Calculated properties

- tetragonal Zn4OF6 [No. 137]: DFT-r2SCAN electron DOS mass m_de 0.40 m0, conduction band effective density of states N_c at 300 K 6.4e+18 per cm³, energy separation between the two lowest conduction bands 3.40 eV, effective mass (holes) 4.0 m0, m_h* (DOS) 8.0 m0, effective DOS N_v (T = 300 K) 5.7e+20 per cm³
- orthorhombic Pd14GaGe [No. 38]: DFT-r2SCAN average Bader volume of Pd 15.3 Å3, average Bader volume of Ga 11.2 Å3, average Bader volume of Ge 12.7 Å3
- cubic Ni6AuZnN2 [No. 225]: DFT-r2SCAN modulus of rigidity 65.1 GPa, Young's modulus 178 GPa, transverse contraction ratio 0.37, mass density 10 g/cm^3, incompressibility K 223 GPa, universal anisotropic index 0.65
- double perovskite Ca2FeOsO6: r2SCAN+U onset of opposite-spin states below the top of the valence band 1.26 eV, opposite-spin conduction band edge above the CBM 0.33 eV
- triclinic Ba2PaOsO8 [No. 2]: DFT-r2SCAN separation of the two highest valence bands in the VBM spin channel 0.84 eV
- triclinic CuMg2TeO6 [No. 1]: DFT-r2SCAN elastic modulus c44 49.7 GPa, elastic modulus c55 65.6 GPa, elastic modulus c66 81.7 GPa, elastic modulus c14 3.0 GPa, elastic modulus c15 -3.9 GPa, elastic modulus c16 18.8 GPa
- cubic Ra2EuSbO6 [No. 225]: DFT-r2SCAN magnetic moment per atom 0.60 μB/atom
- monoclinic Ca2AuSn2 [No. 12]: DFT-r2SCAN 3d-projected local density of states at the Fermi level per eV per calcium atom 0.23, 5d-projected local density of states at the Fermi level per eV per gold atom 0.076, 5s-projected local density of states at the Fermi level per eV per tin atom 0.018, 5p-projected local density of states at the Fermi level per eV per tin atom 0.37